Calculated properties

* ligand redistribution SiH(CH3)3(g) + Zn(C2H5)2(g) → SiH(CH2CH3)(CH3)2(g) + Zn(C2H5)(CH3)(g): ωB97M-V//ωB97X-D3(BJ) Eckart tunneling correction factor for the highest transition state at 100 °C 1, Eckart tunneling correction factor for the highest transition state at 200 °C 1, Eckart tunneling correction factor for the highest transition state at 300 °C 1, Eckart tunneling correction factor for the highest transition state at 400 °C 1
* In(CH3)3 + HCOOH → In(HCOO)(CH3)2 + CH4 (gas-phase protonolysis): ωB97M-V//ωB97X-D3(BJ) Eckart tunneling correction factor for the highest transition state at 100 °C 1, Eckart tunneling correction factor for the highest transition state at 200 °C 1, Eckart tunneling correction factor for the highest transition state at 300 °C 1, Eckart tunneling correction factor for the highest transition state at 400 °C 1
* the gas-phase abstraction Ru(EtCp)(dmpd) + OH → Ru(CH3C(CH2)CHC(CH2)CH2)(EtCp) + H2O, dmpd: 2,4-dimethylpentadienyl: ωB97M-V//ωB97X-D3(BJ) Eckart tunneling correction factor for the highest transition state at 100 °C 1, Eckart tunneling correction factor for the highest transition state at 200 °C 1, Eckart tunneling correction factor for the highest transition state at 300 °C 1, Eckart tunneling correction factor for the highest transition state at 400 °C 1
* ligand redistribution Ti(CH3)Cl3(g) + BH3(g) → TiHCl3(g) + BH2CH3(g): ωB97M-V//ωB97X-D3(BJ) Eckart tunneling correction factor for the highest transition state at 100 °C 1, Eckart tunneling correction factor for the highest transition state at 200 °C 1, Eckart tunneling correction factor for the highest transition state at 300 °C 1, Eckart tunneling correction factor for the highest transition state at 400 °C 1